Computed values

r²SCAN+rVV10 and HSE06 gives linarite (PbCuSO6H2) a static dielectric constant of 13.2.

r²SCAN+U and HSE06 gives SrMnO(BO3) in Pnma a static dielectric constant of 10.8.